Calculated properties

Compound  Space group  Case  Method  Isomer shift against Ir metal (Ir) [mm/s]
La₈Ir₃PtAu₄  R3̄m  recoil-free γ-ray resonance absorption by iridium-193  r²SCAN  3.62
CoRuIr₂  I4/mmm  recoil-free γ-ray resonance absorption by iridium-193  r²SCAN  0.81
VFeIrGa  F4̄3m  recoil-free γ-ray resonance absorption by iridium-193  r²SCAN  0.75
CaCu3Ir4O12  Im-3  193Ir Mössbauer spectrum  r²SCAN  -1.27